Simulation summary

Zr$_{6}$CoSe$_{2}$ (#157), point defect $\mathrm{Co_{Zr}}^{0}$ (14-fold site), 27-atom cell by PBEsol+DMFT -> max. long-lived d moment (PM state) 0.754 μ_B, largest instantaneous d-shell magnetic moment 1.622 μ_B
ilmenite-type ZnTiO3 (R-3), (10-11) surface, 4.2 Å film by DFT-r2SCAN -> electron affinity χ 3.17 eV
CuIn, (10$\bar{1}$0) thin film, about 11 Å thick, with Al for the outermost In by DFT-PBEsol -> calculated VBM–CBM gap 0.00 eV
Eu2ZnIn3 (Cm) by DFT-PBEsol -> enthalpy of formation -0.49 eV per atom